First-principles data

[HSE06] La3AgSiS7 (space group P63, No. 173), vacant sulfur site, 6c position, (x, y, z) = (0.12, 0.59, 0.77) (remark: further charges may be stable): transition level above valence band (+2/0) = 1.64 eV, transition level below conduction band (+2/0) = 1.15 eV
[DD-RSH-CAM] orthorhombic strontium tin oxide (space group Pnma, No. 62), tin-on-strontium antisite (remark: further charges may be stable): transition level above valence band (+2/0) = 3.25 eV, transition level below conduction band (+2/0) = 1.60 eV